Simulation summary

With HSE06-D3(BJ)//r2SCAN+rVV10 with a CCSD(T) cluster correction, we obtain for the etch step (*O)2SiF2 + HF(g) + HF(g) → (*O)SiF3 + *OH + HF(g) (HF breaking the Si-O back bond, with a second HF as the proton's relay; once the site has reacted with 1 HF) on a-SiO2 slab carrying 1.4 free OH per nm² of surface (at the Si that starts bonded to F at 1.58, F at 1.58, O at 1.59 and O at 1.60 Å, whose 1.60 Å bond breaks, 1.45 nm² cell) (remark: not checked against measurements; a better way to the gas may need less; one patch of a glass that a learned potential made; one site of one small amorphous model; the surface is metastable, as it has a lower form) a desorption energy of the gas-phase product of 0.44 eV.
With DFT (r2SCAN), we obtain for N on O's site in amorphous InGaZnO4 of low density (5.53 g/cm³) (charge 0, with N bonded to Ga at 1.88 Å, Zn at 1.89 Å, In at 2.20 Å) (remark: a learned potential made the glass) an atoms-in-molecules (AIM) charge on that nitrogen atom of -1.18 e.